Computed values

Within r2SCAN, Ti2NbTa2C5 (R-3m) is found to have an electronic DOS in a window of about ±0.4 eV centered on the Fermi energy of 0.282 states/eV per atom.
Within r2SCAN, Hf3TiZr4O4 (P3m1) is found to have a crystal density of 9.150 g/cm³, a mean nearest-neighbor separation of 2.274 Å, a cell length a of 6.412 Å, a c-axis length of 5.160 Å, a mean Hf–neighbor distance (3 nearest neighbors) of 2.283 Å and a mean Ti–neighbor distance (3 nearest neighbors) of 2.217 Å.
Ag on the Rh site (Ag_Rh) in Ir5Rh (Amm2) (1 in 6) was studied in LDA (remark: doubtful: it includes the strain energy of another functional's geometry), where its substitution energy equals 1.31 eV.
The (100) surface of Mg2ZnS2Se (Cmc21) (11.9 Å film) was studied in HISS, where its E_vac − E_CBM equals 2.67 eV.